Mg2Hf3TiCo2Ni4Sb6 (P3m1) by r2SCAN with the gap of HSE06, with independent particles -> film's extinction coefficient k at 365 nm 2.50, film's refractive index n at 365 nm 3.65
strontium indium gallium arsenide (Sr3In4Ga2As6) (C2/c) by r2SCAN, with independent particles -> film's extinction coefficient k at 365 nm 2.59, film's refractive index n at 365 nm 3.86
rhodium iridium tungsten oxide (RhIrWO6) (P321) by r2SCAN+U with the gap of HSE06, with independent particles -> film's extinction coefficient k at 365 nm 1.83, film's refractive index n at 365 nm 3.44
monoclinic TiO (C2/m) by r2SCAN+U with the gap of HSE06, with independent particles -> film's extinction coefficient k at 365 nm 1.51, film's refractive index n at 365 nm 1.75
iron platinum oxide (FePt12O16) (Fm-3) by r2SCAN+U, with independent particles -> film's extinction coefficient k at 365 nm 1.56, film's refractive index n at 365 nm 2.37
SrCaIn4As4 (P-3m1) by r2SCAN with the gap of HSE06, with independent particles -> film's extinction coefficient k at 365 nm 2.35, film's refractive index n at 365 nm 4.19
Al3MgCa2Si3P (Pm) by r2SCAN, with independent particles -> film's extinction coefficient k at 365 nm 2.76, film's refractive index n at 365 nm 3.70
hafnium platinum indium antimonide (Hf2Pt2InSb) (I-42d) by r2SCAN+rVV10 with the gap of HSE06, with independent particles -> film's extinction coefficient k at 365 nm 2.84, film's refractive index n at 365 nm 3.89
Bi2Sn2Pt2Ir3Hf4ScTe (Cm) by r2SCAN with the gap of HSE06, with independent particles -> film's extinction coefficient k at 365 nm 2.55, film's refractive index n at 365 nm 4.08
NiSi3P4 (Pmn2_1) by r2SCAN with the gap of HSE06, with independent particles -> film's extinction coefficient k at 365 nm 2.67, film's refractive index n at 365 nm 3.71
niobium vanadium oxide (Nb7V2O10) (P4/mmm) by r2SCAN+U, with independent particles -> film's extinction coefficient k at 365 nm 1.93, film's refractive index n at 365 nm 2.32
lithium scandium platinum silicide (LiScPtSi) (F-43m) by r2SCAN with the gap of HSE06, with independent particles -> film's extinction coefficient k at 365 nm 3.02, film's refractive index n at 365 nm 3.74